First-principles data

formula; symmetry; case; theory; remark; result
Al3Ru2; I4/mmm; Cu substituting for Ru (Cu_Ru); LAK + defect scattering theory; not checked against measurements; Δρ0,avg/c in the dilute limit 18.0 μΩ cm per at.%
AlCu; C2/m; Si substituting for Al (Si_Al), the 4i Al site whose nearest neighbor is Cu at 2.43 Å, cell with β = 125°; r2SCAN + defect scattering theory; not checked against measurements; "Δρ0,avg/c in the dilute limit 2.01 μΩ cm per at.%; residual resistivity increase per at.% of defects along [100], dilute limit 2.67 μΩ cm per at.%; specific residual resistivity along the b axis (dilute limit) 1.48 μΩ cm per at.%; out-of-plane (c-axis) residual resistivity per at.%, dilute limit 1.77 μΩ cm per at.%"